First-principles data

Formula	Symmetry	System	Theory	Result
silicon	-	substitutional Cd dopant (CdSi)	HSE06	nearest-neighbour Cd–Si distance, charge state -2 2.45 Å; Cd dopant offset from the lattice site at q = -2 0.00 Å
zinc-blende GeSi	F-43m	Cd on Ge's site	DD-RSH-CAM	nearest-neighbour Cd–Si distance, charge state 0 2.44 Å; Cd dopant offset from the lattice site at q = 0 0.04 Å; nearest-neighbour Cd–Si distance, charge state -1 2.45 Å; Cd dopant offset from the lattice site at q = -1 0.02 Å; nearest-neighbour Cd–Si distance, charge state -2 2.45 Å; Cd dopant offset from the lattice site at q = -2 0.02 Å